Simulation summary

We ran r2SCAN on Ta5Mo4Mn (space group P4/mmm) and found that its imaginary part of the interband dielectric function at 3 eV is 19 and its imaginary part of the interband dielectric function at 5 eV is 17.
We ran HSE06 on BaLaAgTe₂S (space group Cmcm) and found that its theoretical smallest direct band-gap energy Eg,dir is 2.10 eV, its theoretical fundamental gap including spin–orbit effects is 1.43 eV and its theoretical smallest direct gap including spin–orbit coupling (SOC) is 1.99 eV.